DFT results

PBEsol on HSE06 geometries gives an antimony-vacancy complex in silicon-I (charge -2, spin 1/2, about D3d symmetry, nucleus: Si with 4 Si at 2.36 to 2.39 Å, 2.39 Å from the atom with the most spin, mean of 6 alike) (remark: probably depends on the cell's size; sensitive to the k-mesh) a Voronoi spin population of the atom of 0.018 electrons.